First-principles data

## film of BaMoO₄ (112) [I4₁/a] on Ge₄As₂Te₇ (0001) [R3̄m]
r²SCAN+rVV10 with HSE06 band edges results
ΔE_v (BaMoO₄ relative to Ge₄As₂Te₇): -3.60 eV
ΔE_c (BaMoO₄ relative to Ge₄As₂Te₇): 1.80 eV

## botallackite (Cu₂O₃H₃Cl), at a temperature of 300 K
r²SCAN+rVV10 results
median speed of the phonons responsible for heat conduction along the hardest heat-flow direction: 1.7 km/s
median lifetime of heat-carrying phonons along the direction of lowest thermal conductivity: 14 ps

## Ni₂VMg (P4/mmm)
r²SCAN + spin-orbit coupling results
orbital moment per V atom (M ∥ c): 0.003 μ_B

## IrRh₂Fe (Cmmm)
r²SCAN + spin-orbit coupling results
magnetocrystalline anisotropy constant: 0.0099 MJ/m³
anisotropy energy E_ani: 0.0034 meV per magnetic atom

## IrCo₂Hf₅ (I4/mcm)
r2SCAN meta-GGA results
unsigned quadrupole coupling constant (QCC) of Ir: 40.8 MHz
highest ν_NQR(Ir): 20.4 MHz

## Au₂NiMgO₆ (C2/c)
r²SCAN+U results
electric field gradient (EFG) V_zz at gold nuclei: 5.08 ×10²¹ V/m²
Au-site field-gradient asymmetry parameter: 0.85
unsigned quadrupole coupling constant (QCC) of Au: 67.2 MHz
highest ν_NQR(Au): 37.4 MHz

## CoRu3 (P63/mmc)
r²SCAN + spin-orbit coupling results
orbital moment per Ru atom (M ∥ c): 0.002 μ_B
μ_orb of Ru (spins ∥ [210]): 0.000 μ_B

## RbAlSiO4 (Pna21), at 300 K
r2SCAN meta-GGA results
frequency at 50% cumulative lattice thermal conductivity: 155 cm-1

## FeCuSb2 (P-3m1)
r²SCAN + spin-orbit coupling results
μ_orb of Fe (spins ∥ [0.50 1 −0.34]): 0.092 μ_B
μ_orb of Sb (spins ∥ [0.50 1 −0.34]): 0.001 μ_B
orbital magnetic moment of antimony with spins along the a axis: -0.002 μ_B

## Pd₄SrBa₈ (C2/m)
r2SCAN meta-GGA results
electric field gradient (EFG) V_zz at strontium nuclei: -0.64 ×10²¹ V/m²
Sr-site field-gradient asymmetry parameter: 0.49
unsigned quadrupole coupling constant (QCC) of Sr: 4.70 MHz
highest ν_NQR(Sr): 0.769 MHz

## UCdSr₂O₆ (P2₁/c)
r²SCAN + spin-orbit coupling results
intrinsic Seebeck coefficient at 900 K with DOS scattering: 1092 uV/K

## AgPd₂Co (P4/mmm)
r2SCAN meta-GGA results
mean Bader effective charge Q_B of Co: 0.51 e
mean Bader effective charge Q_B of Pd: -0.30 e
mean Bader effective charge Q_B of Ag: 0.08 e

## SC16 GaAs, p-type carriers
HSE06 + spin-orbit coupling results
thermoelectric power (TEP) at 300 K with doping of 1e+18 per cubic centimetre: -29 uV/K
thermoelectric power (TEP) at 300 K with doping of 1e+19 per cubic centimetre: 182 uV/K
thermoelectric power (TEP) at 300 K with doping of 1e+20 per cubic centimetre: 82 uV/K
thermoelectric power (TEP) at 300 K with doping of 1e+21 per cubic centimetre: 28 uV/K

## SnCaS₂ (P2₁/m), p-type carriers
r²SCAN + spin-orbit coupling results
remark: The undoped crystal's own electrons and holes change the coefficient by 10 μV/K or more up to 10¹⁸ per cm³ at 900 K, and the second set's often at heavier doping and lower temperature too. Those values hang on the gap, and on giving electrons and holes the same relaxation time. r2SCAN usually makes a gap too narrow. HSE06 gives these bands a gap of 0.81 eV
highest power factor normalised by the relaxation time at 300 K: 7.4 ×10¹⁰ W/(m K² s)

## RbLiOsBr6 (P312)
r²SCAN+rVV10 results
electric field gradient (EFG) V_zz at osmium nuclei: -37.7 ×10²¹ V/m²
Os-site field-gradient asymmetry parameter: 0.00
unsigned quadrupole coupling constant (QCC) of Os: 784 MHz
highest ν_NQR(Os): 392 MHz

## beta-B2O3 (Cmc21), S on O's site, site 4a at 0 0.25 0.93
DD-RSH-CAM results
trap level E_t − E_v (+/2+): 1.27 eV